According to HSEsol, Cs4Se2TeS3 (space group P1) (remark: doubtful: it includes the strain energy of another functional's geometry) has a formation energy referenced to the Cmc21 phases of Cs2SeS2 and Cs2SeTe2 of 14.06 meV per atom.